Compound; System; Method; Remark; Highest harmonic wavenumber of H [cm-1]; Bader charge of H [e]
H interstitial in amorphous Sn-Zn-O (Sn:Zn = 1:1); charge state -1, H bonded to two Zn atoms (1.63 and 1.78 Å), closest O 2.58 Å away from H; DFT (r2SCAN); "a learned potential made the glass; this method's wavenumbers just missed their lab check"; 1537; -0.40